Computed values

1. the reactant complex of the gas-phase ligand exchange RuF5 + Al(C2H5)3 → Ru(C2H5)F4 + Al(C2H5)2F, quartet: ωB97X-D3(BJ) F-Al Mayer bond order (additional bond between the two reactants) 0.46, total Hirshfeld charge on the first reactant's atoms -0.32 e, net spin population on the first reactant's atoms 2.00